Calculated properties

compound & symmetry & functional & result \\
\hline
rhombohedral Ti5CN4 & No. 166 & r2SCAN+DMFT at 600 K with no U on the anions & ∫σ_DMFT(ω)dω/∫σ_band(ω)dω for ħω below 0.5 eV 90 %; light transmittance τv (metal film, thickness 10 nm, DMFT) 65 %; DMFT solar absorptance of a flat surface 36.2 %; DMFT-calculated linear absorption coefficient for 5000 nm light 62.2 per μm; reflectivity at 5000 nm (DMFT) 96 %; PM-phase bandgap Eg in the DMFT calculation of optical spectra 0.0 eV \\
trigonal NaCu4S4 & No. 164 & r2SCAN & intrinsic resistivity at 300 K 28.4 uOhm cm \\
Cd2ZnSe3 & Cmc21 & r2SCAN & G 19 GPa; elastic modulus (E) 50 GPa \\
triclinic CeHf3O8 & No. 2 & HSE06, with r2SCAN's spin-orbit correction & computed photodiode band gap 3.83 eV \\
monoclinic ordered Ga0.25Al0.75N & No. 6 & r2SCAN & G 127 GPa; elastic modulus (E) 317 GPa \\
cubic CuIn2Se4 & No. 227 & r2SCAN+rVV10 & mean atomic volume 23.7 Å^3/atom \\
La2Pd15In2 & R-3m & r2SCAN & computed VBM–CBM gap 0.00 eV \\
monoclinic Cu2Al2TeS3 & No. 5 & r2SCAN & net magnetization 0.00 μ_B/atom \\
rhombohedral La2Te & No. 166 & PBEsol & net magnetization 0.00 μ_B/atom \\
tetragonal Cu2InBS4 & No. 82 & HSE06 & net magnetization 0.00 μ_B/atom \\
Hf2TcAl & P4/mmm & r2SCAN with the coupling to phonons & Sommerfeld constant γ from r2SCAN 2.49 mJ/(mol K²) \\
orthorhombic Nb2Pd3Se8 & No. 55 & strained cells' stresses (r2SCAN+rVV10) & AMSET input longitudinal modulus 62 GPa \\